First-principles data

| formula | symmetry | theory | result |
|---|---|---|---|
| tetragonal CaTi2Ir3 | P4/mmm | SevenNet-0 (machine-learned potential) | second-order elastic constant C44 25.71 GPa; Hill-averaged Poisson ratio 0.396; longitudinal wave velocity of the polycrystalline aggregate 3.978 km s⁻¹; polycrystalline transverse sound velocity 1.651 km s⁻¹; Debye temperature from elastic constants 216.7 K |
| tetragonal ScZnAsO | P4/nmm | PET-MAD-S 1.6 (machine-learned potential) | second-order elastic constant C44 4.01 GPa; Hill-averaged Poisson ratio 0.380 |